{"compound": "a single Ru adatom on Cu(111) with Ti in a quarter of its top layer", "method": "transition-state theory on RPBE with r²SCAN+rVV10's prefactor", "remark": "not checked against measurements; the added element's arrangement is assumed; the prefactor is assumed, and may be tenfold off", "single-path rate of place exchange between adatom and surface atom at 25 °C [s⁻¹]": 11000, "single-path rate of place exchange between adatom and surface atom at 100 °C [s⁻¹]": 600000, "single-path rate of place exchange between adatom and surface atom at 250 °C [s⁻¹]": 5.7e+07, "single-path rate of place exchange between adatom and surface atom at 400 °C [s⁻¹]": 7.2e+08}